Computed values

[optB88-vdW] ordered Ga0.8Al0.2As (space group R3m) (remark: doubtful: the gap is so narrow that the bands may be inverted): electron effective mass = 0.02 m_e
[r2SCAN+D3(BJ)] β-InSe (space group P63/mmc), sheet, 2 layers: electron effective mass = 0.17 m_e
[DFT (LDA)] GeSiO3 (space group R-3): electron effective mass = 0.96 m_e
[AM05] ordered In0.2Ga0.4Al0.4As (space group Cm): electron effective mass = 0.04 m_e